At the r2SCAN+rVV10 level, monoclinic diselenium pentoxide (P21/c) shows a percent change of axes for 1 percent of volume (a) of 0.53, a percent change of axes for 1 percent of volume (b) of 0.20 and a percent change of axes for 1 percent of volume (c) of 0.27.
According to r²SCAN, tetragonal strontium niobium oxide (SrNb4O6) (P4/mmm) has a percent change of axes for 1 percent of volume (a) of 0.30 and a percent change of axes for 1 percent of volume (c) of 0.39.
At the r²SCAN level, hexagonal MnPtGa (P63/mmc) shows a percent change of axes for 1 percent of volume (a) of 0.24 and a percent change of axes for 1 percent of volume (c) of 0.51.
At the r²SCAN level, calcite-type magnesium carbonate shows a percent change of axes for 1 percent of volume (a) of 0.24 and a percent change of axes for 1 percent of volume (c) of 0.53.
According to r²SCAN, LiNbO3-type ZnGeO3 (R3c) has a percent change of axes for 1 percent of volume (a) of 0.28 and a percent change of axes for 1 percent of volume (c) of 0.45.
According to r²SCAN, chalcopyrite Ga0.5Al0.5As has a percent change of axes for 1 percent of volume (a) of 0.34 and a percent change of axes for 1 percent of volume (c) of 0.33.
According to r²SCAN, monoclinic lanthanum copper oxide (La3CuO6) (P2/m) has a percent change of axes for 1 percent of volume (a) of 0.28, a percent change of axes for 1 percent of volume (b) of 0.27 and a percent change of axes for 1 percent of volume (c) of 0.40.
According to r²SCAN, orthorhombic bismuth copper oxide (BiCuO3) (Pnma) has a percent change of axes for 1 percent of volume (a) of 0.30, a percent change of axes for 1 percent of volume (b) of 0.16 and a percent change of axes for 1 percent of volume (c) of 0.54.
According to r²SCAN, Nb5Te4 (I4/m) has a percent change of axes for 1 percent of volume (a) of 0.21 and a percent change of axes for 1 percent of volume (c) of 0.58.
According to r2SCAN+U+rVV10, orthorhombic chromium pentafluoride (Pbcm) has a percent change of axes for 1 percent of volume (a) of 0.48, a percent change of axes for 1 percent of volume (b) of 0.42 and a percent change of axes for 1 percent of volume (c) of 0.10.
According to r2SCAN+U, monoclinic SrCoSbO5 (C2/c) has a percent change of axes for 1 percent of volume (a) of 0.63, a percent change of axes for 1 percent of volume (b) of 0.16 and a percent change of axes for 1 percent of volume (c) of 0.42.
At the r²SCAN level, tetragonal ordered AgIn0.5Ga0.5S2 (I-4) shows a percent change of axes for 1 percent of volume (a) of 0.30 and a percent change of axes for 1 percent of volume (c) of 0.40.
According to r²SCAN, monoclinic vanadium antimonide (V3Sb2) (C2/m) has a percent change of axes for 1 percent of volume (a) of 0.25, a percent change of axes for 1 percent of volume (b) of 0.50 and a percent change of axes for 1 percent of volume (c) of 0.27.
According to r²SCAN, monoclinic Cu2SiS3 (Cc) has a percent change of axes for 1 percent of volume (a) of 0.34, a percent change of axes for 1 percent of volume (b) of 0.32 and a percent change of axes for 1 percent of volume (c) of 0.34.
According to r2SCAN+U, Ca2MnWO6 (P21/c) has a percent change of axes for 1 percent of volume (a) of 0.35, a percent change of axes for 1 percent of volume (b) of 0.29 and a percent change of axes for 1 percent of volume (c) of 0.38.
At the r²SCAN level, rhombohedral sodium erbium selenide (NaErSe2) (R-3m) shows a percent change of axes for 1 percent of volume (a) of 0.26 and a percent change of axes for 1 percent of volume (c) of 0.49.
According to r2SCAN+U, tetragonal iron aluminate (I41/amd) has a percent change of axes for 1 percent of volume (a) of 0.36 and a percent change of axes for 1 percent of volume (c) of 0.29.
According to r2SCAN+U, tetragonal barium neodymium manganese oxide (BaNdMn2O5) (P4/mmm) (remark: In frozen waves, with the same functional and other k-points, the mode nearest to the one at 178 cm⁻¹ lies at 191, so that frequency is doubtful) has a percent change of axes for 1 percent of volume (a) of 0.23 and a percent change of axes for 1 percent of volume (c) of 0.54.
At the r2SCAN+rVV10 level, Ag2CuSbSe4 (I-42m) shows a percent change of axes for 1 percent of volume (a) of 0.41 and a percent change of axes for 1 percent of volume (c) of 0.18.
According to r²SCAN, HfZrO4 (P21) has a percent change of axes for 1 percent of volume (a) of 0.29, a percent change of axes for 1 percent of volume (b) of 0.35 and a percent change of axes for 1 percent of volume (c) of 0.36.
At the r²SCAN level, hexagonal intermetallic ScNi5 (P6/mmm) shows a percent change of axes for 1 percent of volume (a) of 0.36 and a percent change of axes for 1 percent of volume (c) of 0.29.
At the r²SCAN level, Ca2MgSi2O7 (P-421m) shows a percent change of axes for 1 percent of volume (a) of 0.31 and a percent change of axes for 1 percent of volume (c) of 0.39.
At the r²SCAN level, monoclinic sodium trititanate (P21/m) shows a percent change of axes for 1 percent of volume (a) of 0.52, a percent change of axes for 1 percent of volume (b) of 0.15 and a percent change of axes for 1 percent of volume (c) of 0.33.
According to r²SCAN, orthorhombic yttrium orthosilicate (Pnma) has a percent change of axes for 1 percent of volume (a) of 0.38, a percent change of axes for 1 percent of volume (b) of 0.27 and a percent change of axes for 1 percent of volume (c) of 0.35.